Calculated properties

8-formula-unit SrTiO$_{3}$ perovskite supercell with 6 Ba substituted for Sr and 6 Hf for Ti, SG Cm, 1 SQS cell, unstressed / HSE06 on r²SCAN+rVV10 geometries (remark: not checked against measurements) / theoretical band gap 4.45 eV
the gas-phase ion-pair formation e⁻ + Co(MeCp)(chd) → Co(MeCp)⁻ + chd⁺ + e⁻, chd: 1,3-cyclohexadiene / ωB97M-V//ωB97X-D3(BJ) (remark: not checked against measurements; the double hybrid and the other functionals disagree) / thermodynamic threshold energy at 0 K 9.62 eV